Computed values

r²SCAN+rVV10 gives the (110) surface of La2AsSe (P4/mmm) a surface energy of 0.77 J/m².